Calculated properties

r2SCAN gives nickel indium antimonide (Ni9InSb2) [#123] a V/N of 12.6 A^3/atom.